According to DFT (r2SCAN), Au4SiP8 (space group I4_1/a) has a bulk over shear modulus of 1.72, a longitudinal sound speed of 4.40 km/s, a transverse sound speed of 2.52 km/s, a mean sound speed of 2.80 km/s, a Debye temperature of 312 K and a minimum lattice thermal conductivity of 0.74 W/(m K).

According to DFT (r2SCAN), FeCo2AuN (space group P4/mmm) has a states at the Fermi level per eV per atom of its element (Fe 3d) of 0.69, a states at the Fermi level per eV per atom of its element (Co 3d) of 0.79, a states at the Fermi level per eV per atom of its element (Au 5d) of 0.15 and a states at the Fermi level per eV per atom of its element (N 2p) of 0.12.